Calculated properties

gas-phase ligand exchange Ni(Me-amd)2 + SiH2Cl2 → Ni(Me-amd)Cl + SiH2ClN(C(CH3)(NCH3))(CH3), Me-amd: N,N'-dimethylacetamidinate; ωB97X-D3(BJ); Ni-N distance (reacting bond in the first reactant): 1.92 Å; Ni-N Mayer bond order (reacting bond in the first reactant): 1.21; Hirshfeld charge on the Ni in the first reactant: 0.18 e; Si-Cl distance (reacting bond in the second reactant): 2.04 Å; Si-Cl Mayer bond order (reacting bond in the second reactant): 1.18; Hirshfeld charge on the Si in the second reactant: 0.35 e